Calculated properties

1. monoclinic GeCSi$_2$O$_8$ (C2, no. 5): DFT (r2SCAN) electron effective mass m* 0.59 m0